Simulation summary

r²SCAN+rVV10 predicts that a La2O3 (110) [Ia-3]/PbS (110) [Fm-3m] junction has a work of separation (WoS) of 0.976 J/m2, a closest atomic contact across the interface of 2.23 angstrom and an interfacial dipole energy of -1.63 eV.
r²SCAN+rVV10 gives Fm-3m Al(111) on Pm-3m CsBr(110) (remark: this method failed a lab check: work of separation) a work of separation (WoS) of 0.297 J/m2.
r²SCAN+rVV10 predicts that Fm-3m RbCl(100) on R-3c RhF3(10-14) has a work of separation (WoS) of 1.04 J/m2, a closest atomic contact across the interface of 2.37 angstrom and an interfacial dipole energy of -3.24 eV.
r²SCAN+rVV10 gives a Pd (110) [Fm-3m]/MgAu (110) [Pm-3m] junction a work of separation (WoS) of 3.11 J/m2, a closest atomic contact across the interface of 2.49 angstrom and a ΔΦ (Pd relative to MgAu) of 0.592 eV.
r²SCAN+rVV10 gives a NaBr (110) [Fm-3m]/TiCoSb (110) [F-43m] junction, lattice match 3 a work of separation (WoS) of 0.568 J/m2, a closest atomic contact across the interface of 2.49 angstrom and an interfacial dipole energy of -1.78 eV.
r²SCAN+rVV10 predicts that a 4H SiC (10-10)/GdVO4 (110) [I4_1/amd] junction has a work of separation (WoS) of 1.36 J/m2, a closest atomic contact across the interface of 1.62 angstrom and an interfacial dipole energy of 0.193 eV.
r²SCAN+rVV10 predicts that a RbCl (100) [Fm-3m]/Ca4As2O (001) [I4/mmm] junction has a work of separation (WoS) of 0.711 J/m2, a closest atomic contact across the interface of 2.84 angstrom and an interfacial dipole energy of -1.40 eV.
r²SCAN+rVV10 predicts that a SrMg (110) [Pm-3m]/ZnS (110) [F-43m] junction (remark: this method failed a lab check: work of separation) has a work of separation (WoS) of 1.17 J/m2.
r²SCAN+rVV10 predicts that a LiF (100) [Fm-3m]/SrHCl (001) [P4/nmm] junction, lattice match 2 has a work of separation (WoS) of 0.196 J/m2, a closest atomic contact across the interface of 2.66 angstrom and an interfacial dipole energy of -0.232 eV.
r²SCAN+rVV10 predicts that I4/mmm SnF4(001) on I4/mmm KrF2(112) has a work of separation (WoS) of 0.158 J/m2, a closest atomic contact across the interface of 2.63 angstrom and an interfacial dipole energy of 0.560 eV.
r²SCAN+rVV10 gives Pnma Sr2Sn(100) on P-31m BaSb2O6(11-20) a work of separation (WoS) of 2.23 J/m2, a closest atomic contact across the interface of 2.35 angstrom and an interfacial dipole energy of -1.69 eV.
r²SCAN+rVV10 predicts that a LaSb (100) [Fm-3m]/SnO2 (110) [P4_2/mnm] junction (remark: this method failed a lab check: work of separation) has a work of separation (WoS) of 1.36 J/m2.
r²SCAN+rVV10 gives a MgCl2 (0001) [P-3m1]/PrOI (001) [P4/nmm] junction a work of separation (WoS) of 0.163 J/m2, a closest atomic contact across the interface of 3.74 angstrom and an interfacial dipole energy of -0.0301 eV.
r²SCAN+rVV10 predicts that a Zr3Al3C5 (0001) [P6_3/mmc]/CdF2 (111) [Fm-3m] junction (remark: this method failed a lab check: work of separation) has a work of separation (WoS) of 2.77 J/m2.
r²SCAN+rVV10 gives a LiCl (100) [Fm-3m]/Bi4Si3O12 (100) [I-43d] junction a work of separation (WoS) of 0.519 J/m2, a closest atomic contact across the interface of 1.85 angstrom and an interfacial dipole energy of 0.0752 eV.
r²SCAN+rVV10 predicts that I4/m Ti5Se4(100) on P42/mnm ZnSb2O6(101) (remark: this method failed a lab check: work of separation) has a work of separation (WoS) of 2.58 J/m2.
r²SCAN+rVV10 gives Fm-3m NaBr(100) on R-3m Sr2NI(0001) a work of separation (WoS) of 0.128 J/m2, a closest atomic contact across the interface of 3.17 angstrom and an interfacial dipole energy of -0.548 eV.
r²SCAN+rVV10 gives a CaI2 (0001) [P-3m1]/CdSe (0001)A [P6_3mc] junction a work of separation (WoS) of 0.250 J/m2, a closest atomic contact across the interface of 3.44 angstrom and an interfacial dipole energy of -0.510 eV.
r²SCAN+rVV10 gives Fm-3m MgS(100) on P-3m1 Tm2O2S(01-11) a work of separation (WoS) of 1.19 J/m2, a closest atomic contact across the interface of 2.04 angstrom and an interfacial dipole energy of 0.0977 eV.
r²SCAN+rVV10 predicts that a RuO2 (100) [P4_2/mnm]/SrMg (100) [Pm-3m] junction, lattice match 3 has a work of separation (WoS) of 6.97 J/m2, a closest atomic contact across the interface of 1.92 angstrom and a ΔΦ (RuO2 relative to SrMg) of 2.45 eV.
r²SCAN+rVV10 gives a CdS (11-20) [P6_3mc]/MnF2 (110) [P4_2/mnm] junction a work of separation (WoS) of 0.702 J/m2, a closest atomic contact across the interface of 2.30 angstrom and an interfacial dipole energy of -0.428 eV.
r²SCAN+rVV10 predicts that a KF (100) [Fm-3m]/LiO (11-20) [P6_3/mmc] junction has a work of separation (WoS) of 0.541 J/m2, a closest atomic contact across the interface of 1.89 angstrom and an interfacial dipole energy of -1.81 eV.
r²SCAN+rVV10 predicts that P63/mmc Ti2AlN(10-10) on P42/mnm SnO2(100), fit 2 (remark: this method failed a lab check: work of separation) has a work of separation (WoS) of 2.32 J/m2.
r²SCAN+rVV10 gives Fm-3m Pt(100) on C2/c Ba2ZnO3(001) (remark: this method failed a lab check: work of separation) a work of separation (WoS) of 1.49 J/m2.
r²SCAN+rVV10 gives Im-3m Mo(110) on I41/amd WB(001), fit 2 a work of separation (WoS) of 5.73 J/m2, a closest atomic contact across the interface of 2.25 angstrom and a ΔΦ (Mo relative to WB) of 0.0579 eV.
r²SCAN+rVV10 predicts that a HfO2 (001) [Pbca]/Al2O3 (01-12) [R-3c] junction has a work of separation (WoS) of 3.03 J/m2, a closest atomic contact across the interface of 1.78 angstrom and an interfacial dipole energy of 1.12 eV.
r²SCAN+rVV10 predicts that a Ru (0001) [P6_3/mmc]/MgAu (111) [Pm-3m] junction has a work of separation (WoS) of 2.87 J/m2, a closest atomic contact across the interface of 2.74 angstrom and a ΔΦ (Ru relative to MgAu) of 0.810 eV.
r²SCAN+rVV10 predicts that a Cu (111) [Fm-3m]/Al2O3 (0001) [R-3c] junction, lattice match 2 (remark: this method failed a lab check: work of separation) has a work of separation (WoS) of 1.15 J/m2.
r²SCAN+rVV10 gives a Pt (110) [Fm-3m]/Ge (111) [Fd-3m] junction, lattice match 4 (remark: this method failed a lab check: work of separation) a work of separation (WoS) of 3.15 J/m2.
r²SCAN+rVV10 predicts that Fm-3m ErAs(100) on Pnma PtSi(011) has a work of separation (WoS) of 1.32 J/m2, a closest atomic contact across the interface of 2.37 angstrom and a ΔΦ (ErAs relative to PtSi) of -0.942 eV.
r²SCAN+rVV10 predicts that Fm-3m LiI(100) on F-43m ScAuSn(100) has a work of separation (WoS) of 0.381 J/m2, a closest atomic contact across the interface of 2.76 angstrom and an interfacial dipole energy of -0.862 eV.
r²SCAN+rVV10 predicts that Fm-3m BaF2(110) on R-3m Sr3P2O8(01-12) has a work of separation (WoS) of 0.736 J/m2, a closest atomic contact across the interface of 2.40 angstrom and an interfacial dipole energy of -1.00 eV.